First-principles data

Within HISS, an Cl-decorated regular Si-Si bond near the Si(001)/nitrided SiO2 interface (1.2 Å on the silicon side of interface no. 1) (remark: one site in one model; the same calculation in HSE06 missed its lab check) is found to have a (+1/-1) charge transition level above the Si VBM of 0.74 eV.
Within HISS, a vacant O site near the interface of the HfO2/SiO2 stack on the (110) face of Si (in amorphous SiO2, 0.2 Å from interface 1 with the upper Si(110) face, site coordinated by 2 Si) (remark: one site in one model; one charge is only metastable; not converged with the cell's size; the same calculation in HSE06 missed its lab check) is found to have a (+2/0) charge transition level above the Si VBM of -1.06 eV, a (0/-2) charge transition level above the Si VBM of 2.54 eV and a (-1/-2) charge transition level above the Si VBM of 1.69 eV.